| crystal | symmetry | functional | volume per atom [Å³ per atom] |
|---|---|---|---|
| monoclinic KRhI4 | P2/c | r2SCAN+rVV10 | 37.6 |
| tetragonal K3PO4 | I-42m | r²SCAN | 17.3 |
| triclinic BaMg2MoO6 | P-1 | r²SCAN | 14.7 |
| orthorhombic LaAlS3 | Pnma | GGA-PBE | 20.1 |